Simulation summary

## low-density amorphous InGaZnO$_{4}$ (5.53 g/cm³), Ga atom (bonded to 4 O; 3.67 Å from the defect) at interstitial H (charge -1; as H on metal; nearest metals Zn at 1.6 Å, Zn at 1.7 Å, In at 3.2 Å, In at 3.4 Å and Zn at 3.4 Å)
r²SCAN results
remark: such values missed their lab check; a learned potential made the glass; usually not the lowest form at this charge
⁷¹Ga quadrupole coupling C_Q (eQV_zz/h): -23.1 MHz
electric field gradient asymmetry parameter: 0.53